Q: What does SevenNet-0 (machine-learned potential) give for Mg3Ir2RhIn3 (P-62m)?
A: The lowest optical phonon frequency at Γ (imaginary shown as negative) is 41.79 1/cm.

Q: What does HSEsol give for a neutral O interstitial in W5Mo3 (Pmm2) (32-atom cell)?
A: The DOS near EF (about ±0.4 eV) is 0.397 states/eV per atom.

Task: estimate the DFT-LDA result for a (11-20)-oriented zeta-C3V4 surface (7.2 Å thick).
Answer: electron work function 4.2 eV

Task: estimate the DFT (PBEsol) result for a neutral missing Ni atom (site 1 of 2) in intermetallic RhCo2Ni3Al6 (P4/mmm) (48-atom supercell, referenced to the pure elements).
Answer: formation energy E_f 1.2 eV

Task: estimate the HSE06+D3 result for SnWMoS6 (Cm).
Answer: calculated bandgap energy 1.0 eV

Task: estimate the LAK result for a neutral Mo-on-Ta antisite defect in intermetallic TaNbMoRh (F-43m) (calculated in a cell of 32 atoms).
Answer: DOS near EF (about ±0.4 eV) 0.788 states/eV per atom

Task: estimate the r2SCAN meta-GGA result for Pt replacing Ru in intermetallic Nb4VRu (P4/mmm) (substitution level 1/4).
Answer: energy of substitution -0.1 eV

Q: What does r2SCAN+D3(BJ) give for Sr4Al2Ge2AsP (Pm) (remark: doubtful: it includes the strain energy of another functional's geometry)?
A: The mixing energy relative to Sr2AlGeP and Sr2AlGeAs in the P21/m structure is 0.492 meV/atom.

Q: What does HSE06 hybrid DFT give for a (10-10)-oriented intermetallic Ni3In2 surface (P6_3/mmc) (9.0 Å thick)?
A: The calculated bandgap energy is 0.0 eV.

Q: What does r2SCAN meta-GGA give for Zr4Ta2C5 (zirconium tantalum carbide) (C2/m)?
A: The DOS near EF (about ±0.4 eV) is 0.275 states/eV per atom, the Hill shear modulus is 158.6 GPa, the Young's modulus (Voigt–Reuss–Hill average) is 384.0 GPa, the VRH Poisson's ratio is 0.211, the longitudinal acoustic velocity (polycrystalline average) is 7.001 km s⁻¹ and the S-wave velocity of the polycrystalline material is 4.238 km s⁻¹.

Task: estimate the r2SCAN meta-GGA result for Br substituting for I in a sheet of CaTlTeI (1 in 9) (remark: doubtful).
Answer: ionization potential 6.2 eV

Q: What does PBEsol+DMFT give for Cr2MoAu12 (I4/m)?
A: The long-time d-shell moment in the paramagnet (maximum over sites) is 4.438 μ_B and the maximum instantaneous local moment of a d shell is 4.506 μ_B.

Q: What does HSE06 hybrid DFT give for a neutral O interstitial defect in intermetallic LaAu7Zn5 (C2) (calculated in a cell of 26 atoms)?
A: The DOS near EF (about ±0.4 eV) is 0.271 states/eV per atom.

Task: estimate the r2SCAN+D3(BJ) result for a two-dimensional (2D) nanosheet of Br2CY2 (R-3m) (2-layer).
Answer: conduction band minimum below the vacuum level 4.7 eV

Q: What does DFT (PBEsol) give for SrAg6F8 (R-3)?
A: The lattice parameter a is 9.180 Å and the c is 9.413 Å.

Task: estimate the r2SCAN meta-GGA result for BiLuNY (P4/nmm).
Answer: DOS near EF (about ±0.4 eV) 0.091 states/eV per atom and mixing energy relative to Y2NBi and Lu2NBi in the P4/nmm structure 33.26 meV/atom

Task: estimate the vdW-DF-cx result for a (110)-oriented intermetallic Y4Au3Zn surface (P4/mmm) (5.0 Å thick).
Answer: DOS near EF (about ±0.2 eV) 1.006 states/eV per atom

Q: What does optPBE-vdW give for Al substituting for Zn in ScHf2Rh4Zn (R-3m) (1 in 4)?
A: The DOS near EF (about ±0.4 eV) is 0.614 states/eV per atom.

Q: What does DFT (PBEsol) give for Pt replacing Pd in intermetallic Sr6PdNi (P-31c) (substitution level 1/4) (remark: doubtful)?
A: The cell spin magnetic moment is 0.468 μ_B and the largest single-site spin moment (m_max) is 0.008 μ_B.

Q: What does AM05 give for BaAg2VS4 (I222) (remark: doubtful: it includes the strain energy of another functional's geometry)?
A: The E_form is -0.9 eV per atom.

Task: estimate the MACE-MPA-0 (machine-learned potential) result for Au replacing Zn (next to 8 Mg and 4 Zn) in ordered Mg0.625Zn0.375 (C2/m) (substitution level 1/12).
Answer: energy of substitution -1.2 eV

Task: estimate the PBEsol+DMFT result for intermetallic MnFe2CoNi2 (P4mm).
Answer: calculated bandgap energy 0.0 eV

Q: What does DFT (PBEsol) give for Se replacing S in a sheet of HNbS2 (substitution level 1/18)?
A: The energy of substitution is 0.3 eV.

Task: estimate the r2SCAN meta-GGA result for a neutral H interstitial defect in MnCr2Se4 (manganese chromium selenide) (P-1) (calculated in a cell of 28 atoms).
Answer: cell spin magnetic moment 1 μ_B and largest single-site spin moment (m_max) 4.176 μ_B